Computed values

| compound | symmetry | system | theory | remark | result | experiment |
|---|---|---|---|---|---|---|
| Y2PtAu | Amm2 | - | HSE06 | - | atomic volume 23.0 Å³/atom | - |
| Al3BP3As | Pmm2 | -1.5% biaxial strain in the (001) plane | r2SCAN | without LO-TO splitting | highest optical phonon frequency at Γ 648 1/cm | - |
| PtCuPSe2 | No. 36 | on the lattice of PtCuPS2 | HLE17 | - | N(E) within ~0.2 eV of EF 0.087 states/eV per atom | - |
| ordered Cd0.75Hg0.25Te | No. 215 | - | PBEsol | - | calculated direct gap Eg,dir 0.247 eV | Cd0.75Hg0.25Te (alloy, F-43m): optical gap = 1.03 eV (film, electrodeposited, annealed at 300 C, optical absorption) |
| In5P2Bi3 | I-4m2 | - | r2SCAN+D3(BJ)-ATM | - | formation enthalpy -0.10 eV/atom | - |
| CoInSn4 | P4/mmm | on the lattice of CoAuSn4 | HSE06 | - | calculated electronic band gap 0.00 eV | - |
| MgYIr2Ga2 | No. 164 | - | MACE-MPA-0 (machine-learned potential) | - | elastic stiffness constant C44 38.55 GPa; Poisson's ratio (Voigt–Reuss–Hill average) 0.323; vL (polycrystal) 3.878 km s⁻¹; speed of sound (shear waves, polycrystal) 1.984 km s⁻¹; Debye temperature (elastic) 252.7 K | - |
| VSnS2Se2 | No. 164 | -2% biaxial strain in the (0001) plane | optB86b-vdW+SOC | - | net magnetization 0.17 μB per atom | - |